Simulation summary

Compound & Space group & observed & Functional & Result \\
\hline
TiNbCu & P4/nmm & - & r²SCAN & density 7.32 g/cm³; energy above competing phases 20 meV/atom; cohesive energy 5.06 eV/atom; states at Fermi level 0.88 per eV per atom \\
InN2Y & Pmma & - & r²SCAN & density 6.04 g/cm³; energy above competing phases 109 meV/atom; cohesive energy 4.94 eV/atom \\
LaPtSn & P-62m & - & r²SCAN & density 10.48 g/cm³; energy above competing phases -69 meV/atom; cohesive energy 5.45 eV/atom; states at Fermi level 0.27 per eV per atom \\
Cd4SSe2Te & I-42m & - & r2SCAN+rVV10 & density 5.51 g/cm³; energy above competing phases 11 meV/atom; cohesive energy 2.72 eV/atom \\
Heusler Au2InY & Fm-3m & - & r²SCAN & density 11.82 g/cm³; energy above competing phases -13 meV/atom; states at Fermi level 0.39 per eV per atom \\
AsCl4Cs & P2_1 & - & r²SCAN & density 2.87 g/cm³; energy above competing phases 45 meV/atom; cohesive energy 2.77 eV/atom \\
PSbSnZn & I2_12_12_1 & - & r2SCAN+rVV10 & density 5.28 g/cm³; energy above competing phases 56 meV/atom; cohesive energy 2.97 eV/atom \\
L12 Ag3Mg & - & - & r²SCAN & density 8.28 g/cm³; energy above competing phases 6 meV/atom; cohesive energy 2.70 eV/atom; states at Fermi level 0.28 per eV per atom \\
Sr4CaO5 & I4/m & - & r²SCAN & density 4.73 g/cm³; energy above competing phases 20 meV/atom; cohesive energy 5.35 eV/atom \\
Ge2Zr & Cmcm & - & r²SCAN & density 7.17 g/cm³; energy above competing phases -43 meV/atom; cohesive energy 5.11 eV/atom; states at Fermi level 0.26 per eV per atom \\
Ag2KSbSe4 & Ama2 & - & r2SCAN+rVV10 & density 5.08 g/cm³; energy above competing phases 97 meV/atom; cohesive energy 2.97 eV/atom \\
As2LuNi4 & P4_2/mnm & - & r²SCAN & density 9.81 g/cm³; energy above competing phases -6 meV/atom; cohesive energy 4.72 eV/atom; states at Fermi level 0.64 per eV per atom \\
TiP-type AsZr & - & - & r²SCAN & density 6.73 g/cm³; energy above competing phases -221 meV/atom; cohesive energy 5.60 eV/atom; states at Fermi level 0.34 per eV per atom \\
double perovskite Ba2LuO6Ta & - & - & r²SCAN & density 8.19 g/cm³; energy above competing phases -100 meV/atom; cohesive energy 6.83 eV/atom \\
In3Ir2Li3 & R3m & - & r²SCAN & density 9.52 g/cm³; energy above competing phases -4 meV/atom; states at Fermi level 0.35 per eV per atom \\
wilhelmkleinite (As2Fe2H2O10Zn) & - & - & r2SCAN+U & density 4.32 g/cm³; energy above competing phases -14 meV/atom \\
HgKS3Sb & C2/c & - & r²SCAN & density 4.58 g/cm³; energy above competing phases 4 meV/atom; cohesive energy 2.78 eV/atom \\
HLaTe & P-6m2 & - & r²SCAN & density 6.41 g/cm³; energy above competing phases -101 meV/atom; cohesive energy 4.33 eV/atom \\
B6O18SnSr7 & R-3 & - & r²SCAN & density 4.34 g/cm³; energy above competing phases -5 meV/atom; cohesive energy 6.21 eV/atom \\
HgK2SiTe4 & I-42m & - & r²SCAN & density 5.02 g/cm³; energy above competing phases -6 meV/atom; cohesive energy 2.65 eV/atom \\
B2CrO6Y & R-3 & - & r2SCAN+U & density 4.21 g/cm³; energy above competing phases 14 meV/atom \\
Cs2SnO2 & P-1 & - & r2SCAN+rVV10 & density 5.06 g/cm³; energy above competing phases -12 meV/atom; cohesive energy 3.70 eV/atom \\
MgNiSi2 & P21/m & - & r²SCAN & density 3.92 g/cm³; energy above competing phases 35 meV/atom; cohesive energy 4.23 eV/atom; states at Fermi level 0.28 per eV per atom \\
Au3In4K & C2/m & - & r²SCAN & density 9.37 g/cm³; energy above competing phases 28 meV/atom; cohesive energy 2.91 eV/atom; states at Fermi level 0.36 per eV per atom \\
AlCu2La2 & Immm & - & r²SCAN & density 6.40 g/cm³; energy above competing phases 9 meV/atom; cohesive energy 4.14 eV/atom; states at Fermi level 0.99 per eV per atom \\
F5NaSn & C2/c & - & r²SCAN & density 3.59 g/cm³; energy above competing phases 0 meV/atom; cohesive energy 4.07 eV/atom \\
Ba4InO8Sb & Cmmm & - & r²SCAN & density 6.54 g/cm³; energy above competing phases -55 meV/atom; cohesive energy 5.12 eV/atom \\
Ag2Cs2HfS4 & C222 & - & r2SCAN+rVV10 & density 5.11 g/cm³; energy above competing phases 0 meV/atom; cohesive energy 4.22 eV/atom \\
As4O12Sn & Pbcn & - & r²SCAN & density 3.68 g/cm³; energy above competing phases 86 meV/atom; cohesive energy 4.14 eV/atom \\
AlBa2PrSe5 & Cmc2_1 & - & r2SCAN+rVV10 & density 5.14 g/cm³; energy above competing phases 15 meV/atom \\
AlO6Pt2 & Pnnm & - & r²SCAN & density 9.11 g/cm³; energy above competing phases 60 meV/atom; cohesive energy 4.83 eV/atom; states at Fermi level 0.41 per eV per atom \\
pyrochlore Ca2Nb2O7 & - & Ca2Nb2O7 (P21): density 4.39 g/cm³ & r²SCAN & density 4.42 g/cm³; energy above competing phases 40 meV/atom; cohesive energy 6.52 eV/atom \\